Calculated properties

| crystal | space group | system | measured | theory | remark | magnetic moment [μB per atom] |
|---|---|---|---|---|---|---|
| tetragonal La2Mn2O3Te2 | I4/mmm | with the lattice vectors of La2Mn2O3Se2 | - | GGA-PBEsol | - | 0.00 |
| orthorhombic Fe2Zn2OTe3 | C222 | - | - | optB86b-vdW | - | 0.00 |
| tetragonal TiNbMn2 intermetallic | P4/mmm | - | - | r²SCAN | - | 0.15 |
| Mg3Pt6CoNi2 | C2/m | - | - | AM05 | doubtful | 0.28 |
| MnAlSi | P4/nmm | - | - | HSE | - | 1.10 |
| tetragonal Mg4SrEr intermetallic | I-4m2 | - | - | r2SCAN+SOC | - | 0.45 |
| tetragonal barium molybdenum copper nitride (Ba2MoCuN) | P4/mmm | - | - | vdW-DF-cx | - | 0.29 |
| rhombohedral praseodymium aluminum nickel oxide (Pr2AlNiO6) | R-3 | - | - | optB88-vdW+U+SOC | - | 0.49 |
| monoclinic MnRh2 intermetallic | C2/m | with the lattice vectors of MnPd2 | - | r2SCAN+rVV10 | - | 1.25 |
| Cu7Co | Fm-3m | - | - | HSE | not the ground state | 0.26 |
| tetragonal MnAu2 intermetallic | I4/mmm | - | saturation moment per atom 1.16 μB (in a saturating field, field-induced ferromagnetic state, above 20 kOe) | r2SCAN+SOC | - | 1.39 |
| hexagonal FeGa intermetallic | P6/mmm | - | - | HISS | - | 1.27 |
| tetragonal FeNiZn2 intermetallic | P4/mmm | - | - | GGA-PBEsol | - | 0.55 |
| tetragonal manganese beryllium zinc oxide (MnBeZn2O4) | I-42m | -2.4% [110] uniaxial strain | - | r2SCAN+rVV10 | - | 0.62 |
| MnZrF6 | Fm-3m | on the lattice of MnTiF6 | - | HSE | - | 0.62 |
| trigonal VWS2Te2 | P3m1 | - | - | r2SCAN+rVV10 | - | 0.17 |
| trigonal rubidium nickel bismuth fluoride (RbNiBiF6) | P3 | - | - | r2SCAN+rVV10 | doubtful: it relaxed to a cell whose proportions differ from the given one's by over 8% | 0.22 |
| L21 Co2FeAl | - | -1.2% [001] uniaxial strain | unstrained Co2FeAl (Fm-3m): saturation moment per atom 1.32 μB (low temperature compared to Tc, SQUID magnetometry) | MVS | - | 1.35 |
| cubic VPd3 intermetallic | Pm-3m | +2.25% [111] uniaxial strain | - | WC | not the ground state; doubtful | 0.31 |
| cubic Pb2MnTeO6 | Fm-3m | - | - | vdW-DF2 | not the ground state | 0.30 |
| tetragonal HfMnRu2 intermetallic | P4/mmm | - | - | HSE | - | 0.89 |
| orthorhombic magnesium iron oxide (MgFe2O3) | Immm | - | - | GGA-PBEsol | - | 1.33 |
| hexagonal WVS2Se2 | P-6m2 | - | - | MS-PBEl | - | 0.17 |
| cubic lanthanum iron fluoride (LaFeF6) | Fm-3m | +1.6% biaxial strain parallel to (110) | - | r²SCAN | - | 0.62 |